With DFT (PBEsol), we obtain for a neutral Ru-on-Si antisite in Hf2RuSi2 (P4/mbm) (30-atom cell) a density of states within about 0.4 eV of the Fermi level of 0.476 states/eV per atom.

With r2SCAN meta-GGA, we obtain for a (110) thin film of Ru3NbTi2 (~9 Å slab cut parallel to {110} of the cubic parent structure, with Al occupying the outermost Ru sites) a density of states within about 0.2 eV of the Fermi level of 0.523 states/eV per atom.

Calculations on Y2Ga3Al3 (R-3m) with r2SCAN meta-GGA yield a formation energy of -0.51 eV/atom.

With DFT-LDA, we obtain for the SnPb3Se2Te2 (010) surface (Cm, no. 8) (film thickness 8.8 Å) a computed smallest direct gap of 0.905 eV.

With HSE06 hybrid DFT, we obtain for a (110) thin film of GaCuIrV (roughly 10 Å in thickness, outermost Cu sites occupied by Au) a computed band gap of 0.00 eV.

With HISS, we obtain for a neutral vacancy on the vanadium sublattice (v_V) (next to 4 Al and 10 V) in AlV3 (Cmmm, no. 65) (36-site supercell) a density of states within about 0.4 eV of the Fermi level of 0.700 states/eV per atom.

Calculations on a ruthenium-for-silicon substitution (Ru_Si) in epsilon-FeSi (P2_13, no. 198) (on 1 of 16 sublattice sites) with SOGGA (remark: doubtful: the moment doesn't fit the electron count, so bands are partly filled on this k-mesh) yield a net spin moment of the cell of 13.86 μB and a largest spin moment on one atom of 1.705 μB.

With SevenNet-0 (machine-learned potential), we obtain for Nb2TiN3 (P-6m2, no. 187) a shear modulus (Hill average) of 139.6 GPa, a Young's modulus (Hill average) of 366.7 GPa, an elastic constant C11 of 497.8 GPa, an elastic constant C12 of 246.4 GPa, an elastic constant C13 of 186.3 GPa and an elastic constant C33 of 744.5 GPa.

Calculations on the (110) surface of FePt2 (I4/mmm) (9.6 Å film) with rVV10 yield a work function of 5.39 eV.

Calculations on Mg4N2HF (Imma, no. 74) with r2SCAN meta-GGA yield an electron effective mass of 0.71 m_e.

With MACE-MPA-0 (machine-learned potential), we obtain for a zirconium-for-titanium substitution (Zr_Ti) (site 2 of 2) in GaTi4C2Se (P-6m2, no. 187) (on 1 of 16 sublattice sites) a substitution energy of 0.03 eV.

With r2SCAN meta-GGA, we obtain for Cd substituting for Zn in Mg2ZnO3 (P4/mmm) (1 in 8) a computed widest gap near the Fermi level of 2.333 eV and a computed gap between filled and empty levels of 2.333 eV.

With DFT-LDA, we obtain for a (001) thin film of BiAuTe (~10 Å thick, indexed on the ordered crystal's axes, outermost Bi replaced by As) a work function of 4.76 eV.

Calculations on a neutral Y vacancy in Y4FeGa12 (Im-3m) (34-atom cell) with HSE06 hybrid DFT yield a spin polarisation near the Fermi level of -9.36 % and a largest spin moment on one atom of 2.826 μB.

Calculations on the (11-20) surface of Zr2PtPdGa2 (P-6m2) (6.7 Å film) with r2SCAN meta-GGA yield a work function of 4.55 eV.

With DFT (PBEsol), we obtain for SnHgS (P3m1, no. 156) (remark: doubtful: it relaxed to a cell whose proportions differ from the given one's by over 8%) an elastic constant C44 of 15.17 GPa, a Poisson's ratio (Hill average) of 0.327, a longitudinal speed of sound in a polycrystal of 2.317 km/s, a transverse speed of sound in a polycrystal of 1.175 km/s and an elastic Debye temperature of 134.2 K.

Calculations on a neutral Ge vacancy in Ta2Mn3Ge (R-3m) (24-atom cell) with HSE12s yield a density of states within about 0.4 eV of the Fermi level of 0.622 states/eV per atom, a spin polarisation near the Fermi level of 9.93 %, a net spin moment of the cell of 41.27 μB and a largest spin moment on one atom of 4.019 μB.

Calculations on T′-phase CuLa2O4 with DFT-LDA yield a density of states within about 0.4 eV of the Fermi level of 0.331 states/eV per atom.

Calculations on a sheet of CaSn2O3 (Pnma) (1 layer) with HISS yield a computed band gap of 3.21 eV.

With PET-OMAD-S (machine-learned potential), we obtain for PtZr2Mg (P4mm, no. 99) a lowest optical phonon at the zone centre (negative if imaginary) of 111.3 cm⁻¹.

Calculations on a neutral vacancy on the yttrium sublattice (V_Y) in YCa3 (P4/nmm, no. 129) (Ca-rich case, periodic cell with 32 atoms) with HSE06 hybrid DFT (remark: doubtful: it includes the strain energy of another functional's geometry) yield a formation energy of 2.02 eV.

With r2SCAN meta-GGA, we obtain for the ordered LaP0.8Sb0.2 (100) surface (C2/m, no. 12) (film thickness 18.6 Å) a density of states within about 0.2 eV of the Fermi level of 0.147 states/eV per atom.

Calculations on Ge8S3Se3Te2 (Cm, no. 8) with r2SCAN+rVV10 yield a mean spacing of the layers of 11.08 Å.

Calculations on AlInS3 (Cmc2_1, no. 36) with HISS yield a computed smallest direct gap of 3.724 eV and a hole mass (harmonic mean over directions) of 0.970 m_e.

With r2SCAN meta-GGA, we obtain for a hafnium-for-copper substitution (Hf_Cu) in MoCuO4-III (on 1 of 4 sublattice sites) (remark: not the ground state) a net spin moment of the cell of 1 μB and a largest spin moment on one atom of 0.328 μB.

With HSE06 hybrid DFT, we obtain for the Cu2NiSi (100) surface (I-4m2, no. 119) (film thickness 5.4 Å) (remark: doubtful: it includes the strain energy of another functional's geometry) a surface energy of 1.62 J/m2.

Calculations on the (001) surface of PbTe2 (Pa-3) (3.8 Å film) with HLE16 yield an ionization potential of 4.96 eV.

With DFT (PBEsol), we obtain for Pt4Ca3Si2 (C2/m, no. 12) an elastic Debye temperature of 229.9 K.

With LDA (VWN), we obtain for Al6RhBa (P4/mmm, no. 123) a density of states within about 0.4 eV of the Fermi level of 0.391 states/eV per atom.

With HSE06 hybrid DFT, we obtain for the ZnAgPd3 (001) surface (C2/m, no. 12) (film thickness 7.0 Å) a density of states within about 0.2 eV of the Fermi level of 0.250 states/eV per atom.

With DFT (PBEsol), we obtain for CrAuTe2 (R-3m, no. 166) a magnetic moment of 0.75 μB/atom.

Calculations on FeSr2O3Br (P4/nmm, no. 129) with rev-vdW-DF2 yield a magnetic moment of 0.60 μB/atom.